Calculated properties

At the PBEsol level, WSiC₂ in P3m1, trigonal shows a ΔH_f of 0.22 eV per atom.
At the r2SCAN level, Ta₃MoC₂ in P3m1, trigonal shows an elastic stiffness constant C33 of 515.1 GPa, an elastic stiffness constant C44 of 124.7 GPa, a direction-averaged Drude plasma frequency of 4.289 eV, an intraband plasma frequency ω_p (E ∥ ab) of 4.110 eV, an intraband plasma frequency ω_p (E ∥ c) of 4.626 eV and a mean ρ_0 × λ over crystal directions of 17.64 10⁻¹⁶ Ω m².
According to PBE, Mo2NbCN2 in I4mm has a calculated band-gap energy of 0.00 eV.
At the PBEsol level, Nb₂CN in P3m1, trigonal shows an electronic DOS in a window of about ±0.2 eV centered on the Fermi energy of 0.699 states/eV per atom, a mean carrier speed at the Fermi energy of 3.661 10⁵ m/s, a direction-averaged Drude plasma frequency of 4.888 eV, an intraband plasma frequency ω_p (E ∥ ab) of 3.961 eV, an intraband plasma frequency ω_p (E ∥ c) of 6.348 eV and a mean ρ_0 × λ over crystal directions of 8.965 10⁻¹⁶ Ω m².